First-principles data

formula  case  functional  remark  result
pyridine adsorbed on fluorinated monoclinic HfO2(001), with 7.6 bridging F per nm²  coverage 0.95 per nm², intact  r²SCAN+rVV10  one of several forms of this termination; the surface is metastable, as it has a lower form  distortion energy of the surface on adsorption 0.30 eV; energy cost of distorting the adsorbate from its free geometry to its adsorbed geometry 0.02 eV; interaction energy of the strained adsorbate and surface in the distortion/interaction analysis -1.94 eV; nonlocal correlation contribution to the adsorption energy (dispersion) -0.38 eV
HBr on beta-Si₃N₄ (0001) having 6.0 OH/nm² plus 6.0 NH/nm²  coverage 0.67 per nm², intact  r²SCAN+rVV10  the surface is metastable, as it has a lower form  distortion energy of the surface on adsorption 0.16 eV; energy cost of distorting the adsorbate from its free geometry to its adsorbed geometry 0.03 eV; interaction energy of the strained adsorbate and surface in the distortion/interaction analysis -0.52 eV; nonlocal correlation contribution to the adsorption energy (dispersion) -0.12 eV; ΔZPVE upon adsorption 0.05 eV; highest normal-mode wavenumber of the adsorbate in the harmonic approximation 2034 cm-1
Zr(NMe2)4 adsorbed on α-cristobalite SiO2(101) with 4.9 single silanols per nm²  coverage 0.61 per nm², intact  r²SCAN+rVV10  at best metastable, as a reacted form is lower in r2SCAN+rVV10  distortion energy of the surface on adsorption 0.33 eV; energy cost of distorting the adsorbate from its free geometry to its adsorbed geometry 0.20 eV; interaction energy of the strained adsorbate and surface in the distortion/interaction analysis -1.74 eV; nonlocal correlation contribution to the adsorption energy (dispersion) -0.51 eV
NH₃ adsorbed on Si(100)-(2×1) with one NH₂ and one H per dimer, all NH₂ on the same side of the row  coverage 0.85 per nm², intact  r²SCAN+rVV10  -  distortion energy of the surface on adsorption 0.04 eV; energy cost of distorting the adsorbate from its free geometry to its adsorbed geometry 0.00 eV; interaction energy of the strained adsorbate and surface in the distortion/interaction analysis -0.45 eV; nonlocal correlation contribution to the adsorption energy (dispersion) -0.09 eV; ΔZPVE upon adsorption 0.07 eV; highest normal-mode wavenumber of the adsorbate in the harmonic approximation 3587 cm-1
H* on clean rutile TiO₂(110)  coverage 0.87 per nm²  r²SCAN+rVV10  a self-trapped state could be lower; the gap nearly closes, so it's sensitive to the cell and method  distortion energy of the surface on adsorption 1.34 eV; interaction energy of the strained adsorbate and surface in the distortion/interaction analysis -3.98 eV; nonlocal correlation contribution to the adsorption energy (dispersion) -0.04 eV; ΔZPVE upon adsorption 0.28 eV; highest normal-mode wavenumber of the adsorbate in the harmonic approximation 3753 cm-1
SiH3 adsorbed on bare Cu(111)  coverage 1.14 per nm², intact  r²SCAN+rVV10  -  distortion energy of the surface on adsorption 0.06 eV; energy cost of distorting the adsorbate from its free geometry to its adsorbed geometry 0.17 eV; interaction energy of the strained adsorbate and surface in the distortion/interaction analysis -2.66 eV; nonlocal correlation contribution to the adsorption energy (dispersion) -0.23 eV; ΔZPVE upon adsorption 0.06 eV; highest normal-mode wavenumber of the adsorbate in the harmonic approximation 2167 cm-1
WCp2H2 adsorbed on hydroxylated α-Al2O3(0001), with 15.3 bridging OH per nm²  coverage 0.73 per nm², intact  r²SCAN+rVV10  -  distortion energy of the surface on adsorption 0.11 eV; energy cost of distorting the adsorbate from its free geometry to its adsorbed geometry 0.02 eV; interaction energy of the strained adsorbate and surface in the distortion/interaction analysis -1.08 eV; nonlocal correlation contribution to the adsorption energy (dispersion) -0.50 eV
TiN(111) with 1 ML O on the next N sites, H on 1/3 of the O, and adsorbed HfI₄  coverage 1.08 per nm², intact  r²SCAN+rVV10  an idealized termination  distortion energy of the surface on adsorption 0.86 eV; energy cost of distorting the adsorbate from its free geometry to its adsorbed geometry 2.62 eV; interaction energy of the strained adsorbate and surface in the distortion/interaction analysis -4.89 eV; nonlocal correlation contribution to the adsorption energy (dispersion) -0.82 eV; ΔZPVE upon adsorption 0.02 eV; highest normal-mode wavenumber of the adsorbate in the harmonic approximation 178 cm-1